[r2SCAN meta-GGA] O replacing N at the Σ5 [001] tilt boundary with symmetric (310) boundary planes in NaCl-structure TiN, solute swapped for a N atom 1.2 Å from the plane of the boundary, one per 0.57 nm² of boundary area (remark: not checked against measurements): energy change on moving the solute from a substitutional site in bulk TiN to the segregation site = 0.20 eV